Calculated properties

Crystal	Symmetry	Method	Remark	Highest phonon wavenumber at q = 0 (without LO–TO splitting) [cm⁻¹]
NaSbSSe	R3m	GGA-PBE	without LO-TO splitting	225